With r2SCAN+rVV10, we obtain for the etch step *AlCl + *Cl → AlCl2(g) (the Al is an adatom, and takes Cl from the terrace) on Al(111) at a terrace loading of 5.4 Cl/nm² (1.10 nm² supercell) (remark: not checked against measurements; another form of the site takes a further ligand with no barrier; the saddle may be that of another motion) a reaction barrier of 0.00 eV and an activation energy of the reverse reaction, measured from the adsorbed products of 0.49 eV.
Calculations on the reaction CH3* + H* → CH4(g) (recombinative desorption) at two neighbouring rebonded atoms at a step's foot (Si-CH3 and Si-H) on otherwise H-passivated Si(001)-2×1 surface with rebonded SB steps (4.73 nm² supercell) with HSE06-D3(BJ)//r2SCAN+rVV10 with a CCSD(T) cluster correction (remark: r2SCAN+rVV10 missed its lab check on barriers; a state with two lone dangling bonds may have a lower, spin-polarized form) yield an energy barrier of 3.37 eV.
Calculations on the reaction N-H* + MoF6 → N-MoF5* + HF on amorphous Si3N4 surface with 4.3 NH2 nm⁻² and 4.3 NH nm⁻² (surface cell area 1.16 nm²) with HSE06-D3(BJ)//r2SCAN+rVV10 (remark: r2SCAN+rVV10 missed its lab check on barriers; a lower path may exist; its edge-sharing tetrahedra may be unusually reactive; one patch of a glass that a learned potential made; the slab has a lower form) yield an activation barrier from the adsorbed state of 0.60 eV and a ΔE_TS (vs. separated reactants) of -0.55 eV.
Calculations on the reaction CH3O3S* + H2 → MeSO3H + H* at a full inhibitor layer of methanesulfonic acid (bound by MeSO3H + OH* → CH3SO3* + H2O; 0.7 per nm²) on SiOCH model surface of methylated a-SiO2 (2.8 Si-CH3/nm², 1.4 OH/nm²) (surface cell area 1.45 nm²) with ωB97M-V//r2SCAN+rVV10 (remark: r2SCAN+rVV10 missed its lab check on layers' densities and losses; one patch of a glass that a learned potential made; the slab may have a lower form) yield an activation barrier from the adsorbed state of 1.85 eV, a ΔE_TS (vs. separated reactants) of 1.75 eV, a ΔE_r for forming the adsorbed products from the non-interacting reactants of 0.78 eV, a reaction energy between isolated reactants and isolated products of 1.33 eV and an energy cost of desorbing the volatile by-product of 0.55 eV.
Calculations on the ligand transfer Cl* + Al(CH3)3 → CH3* + AlCl(CH3)2, which hands CH3 to a top Hf atom (originally bonded to 4 O and 3 Cl) on chlorinated monoclinic HfO2(-111), with 9.2 Cl per nm² (1.31 nm² cell) with ωB97M-V//r2SCAN+rVV10 (remark: r2SCAN+rVV10 missed its lab check on barriers; a lower path may exist; includes the strain of a crowded layer) yield an activation energy from the adsorbed state of 1.38 eV, an apparent activation barrier relative to the separated reactants of 0.73 eV and an overall activation barrier including product desorption (maximum energy increase from any state to a subsequent one) of 1.38 eV.
Calculations on the reaction SiHCl3(g) + H* → SiHCl2* + HCl(g) (exchange with a surface group; the two bonds swap partners) at a surface Ge atom next to Ge on Si(001)-(2×1):H (2.36 nm² supercell) with rev-vdW-DF2//r2SCAN+rVV10 (remark: not checked against measurements) yield an activation energy from the adsorbed state of 1.65 eV, a relative energy of the transition state (zero = separated reactants) of 1.34 eV, a reverse reaction barrier relative to the adsorbed product state of 1.10 eV and an effective energy barrier including the desorption step (largest climb from any state to any later state) of 1.65 eV.
Calculations on the etch step HF(g) → F (on 1 In) + H (on 1 O) (HF splitting its H-F bond, starting over Zn and O) on amorphous InGaZnO4 with 6.9 OH per nm² (1.16 nm² cell) with RPBE//r2SCAN+rVV10 (remark: not checked against measurements; one patch of a glass that a learned potential made; the surface is metastable, as it has a lower form) yield an activation energy from the adsorbed state of 0.31 eV, an apparent activation barrier relative to the separated reactants of -0.20 eV and a backward reaction barrier of 0.19 eV.
Calculations on the reaction Hacac → acac* + H* (by O-H scission; Hacac = acetylacetone (enol)) on native oxide of molybdenum, modeled as amorphous MoO3 with 4.1 OH per nm² (surface cell area 1.46 nm²) with ωB97M-V//r2SCAN+rVV10 (remark: r2SCAN+rVV10 missed its lab check on barriers; a structure isn't fully relaxed; one patch of a glass that a learned potential made) yield an activation barrier from the adsorbed state of 0.52 eV.
With r2SCAN+rVV10, we obtain for the reaction AlHMe2 → C2H6Al* + H* (by C-H scission, with the H going to the surface's N; AlHMe2 = hydridodimethylaluminium) on bare TiN(100) (1.16 nm² cell) (remark: this method missed its lab check on barriers) an activation barrier from the adsorbed state of 1.55 eV and a ΔE_TS (vs. separated reactants) of -1.03 eV.
With HSE06-D3(BJ)//r2SCAN+rVV10, we obtain for the reaction NH3(g) + H* → NH2* + H2(g) (exchange with a surface group; the two bonds swap partners) at a surface Si atom at a step's edge on hydrogen-covered (000-1) face of 4H-SiC with bilayer-high surface steps (2.62 nm² supercell) (remark: not checked against measurements) an activation energy from the adsorbed state of 2.61 eV, a relative energy of the transition state (zero = separated reactants) of 2.37 eV, a reverse reaction barrier relative to the adsorbed product state of 2.76 eV and an effective energy barrier including the desorption step (largest climb from any state to any later state) of 2.61 eV.
Calculations on the reaction C4H9* + H2O → C4H10 + OH* at a full inhibitor layer of butanethiol (bound by BuSH → C4H9* + S* + ½ H2; 2.7 per nm²) on W (110), bare (surface cell area 1.48 nm²) with optB88-vdW//r2SCAN+rVV10 (remark: r2SCAN+rVV10 missed its lab check on layers' densities and losses; includes a rearrangement of the surface) yield an activation barrier from the adsorbed state of 0.81 eV.
Calculations on the reaction BuNH2 → C4H10N* + H* (by C-H scission; BuNH2 = butylamine) on bare Ru(0001) (1.01 nm² cell) with optB88-vdW//r2SCAN+rVV10 (remark: r2SCAN+rVV10 missed its lab check on barriers) yield an activation barrier from the adsorbed state of 0.72 eV and a ΔE_TS (vs. separated reactants) of -0.93 eV.
Calculations on the reaction O-H* + SiH3Me → O-SiH2Me* + H2 (SiH3Me = methylsilane) on amorphous Si2N2O slab bearing NH2 (1.7 nm⁻²), OH (3.4 nm⁻²) and NH (3.4 nm⁻²) (surface cell area 1.18 nm²) with ωB97M-V//r2SCAN+rVV10 (remark: r2SCAN+rVV10 missed its lab check on barriers; its edge-sharing tetrahedra may be unusually reactive; one patch of a glass that a learned potential made; the slab has a lower form) yield an activation barrier from the adsorbed state of 1.51 eV and a ΔE_TS (vs. separated reactants) of 1.07 eV.
With HSE06-D3(BJ)//r2SCAN+rVV10, we obtain for the reaction O-H* + MoOCl4 → O-MoOCl3* + HCl at a full inhibitor layer of acetylacetone (enol) (bound by Hacac + OH* → C5H7O2* + H2O; 3.6 per nm²), less one molecule per cell, on amorphous Al2O3 film surface with an areal OH density of 7.2/nm² (surface cell area 1.11 nm²) (remark: not checked against measurements; from a constrained structure, not a true saddle; its electronic state is in doubt; one patch of a glass that a learned potential made; the slab has a lower form) an activation barrier from the adsorbed state of 0.09 eV.
Calculations on the ligand transfer F* + BCl3 → Cl* + BFCl2, which hands Cl to a top Zr atom (originally bonded to 5 F and 3 O; already with 2 Cl in place of as many F) on fluorinated (-111) surface of monoclinic ZrO2 with 18.0 F atoms per nm² (1.33 nm² supercell) with r2SCAN+rVV10 (remark: this method missed its lab check on barriers; a surface atom is also pulled from its site; the starting surface has a lower form; the surface is metastable, as it has a lower form) yield an activation energy from the adsorbed state of 0.90 eV, an apparent activation barrier relative to the separated reactants of 0.40 eV, an activation energy of the reverse reaction, measured from the adsorbed products of 0.69 eV and an overall activation barrier including product desorption (maximum energy increase from any state to a subsequent one) of 0.90 eV.
With r2SCAN+rVV10, we obtain for the reaction C3H9Si* + H2O → C3H10OSi + H* at a full inhibitor layer of (dimethylamino)trimethylsilane (bound by SiMe3(NMe2) + H* → SiC3H9* + C2H7N; 2.8 per nm²) on Cu2O(100) with 5.6 bridging OH per nm² (a model of copper's native oxide) (1.43 nm² cell) (remark: this method missed its lab check on layers' densities and losses) an activation barrier from the adsorbed state of 1.37 eV, a ΔE_TS (vs. separated reactants) of 1.06 eV, a ΔE_r for forming the adsorbed products from the non-interacting reactants of -0.32 eV, a reaction energy between isolated reactants and isolated products of 0.51 eV and an energy cost of desorbing the volatile by-product of 0.83 eV.